DFT results

A surface O atom (bonded to 2 Hf, and to C of the adsorbate; level with the adsorbate-free surface's top heavy atom) beside intact adsorbed EtCOOH on bare (-111) surface of monoclinic HfO2 (surface coverage 0.76 nm⁻²) was studied in r2SCAN+rVV10 (remark: at best metastable, as a reacted form is lower; a bond of the surface opens), where its shortest bond length O-Hf equals 2.14 Å, its longest bond length O-Hf equals 2.19 Å and its bond length O-C (to the adsorbate) equals 1.42 Å.